compound  symmetry  case  functional  E_surf [J/m²]
Ti3NbN4  Pm-3m  (100) surface plane  r²SCAN  1.49